{"compound": "W4Mo2Ir3Ag3", "space_group": "Pm, No. 6", "system": "-1% equibiaxial strain in (001)", "method": "PET-OMAD-S (machine-learned potential)", "E(ε) − E(0) [meV atom⁻¹]": 4.609, "mean biaxial stress (tension positive) [GPa]": -4.711}
{"compound": "In4O4SeS", "space_group": "P-6m2, No. 187", "system": "+0.5% equibiaxial strain in (0001)", "method": "SevenNet-0 (machine-learned potential)", "E(ε) − E(0) [meV atom⁻¹]": 0.402, "mean biaxial stress (tension positive) [GPa]": 0.811}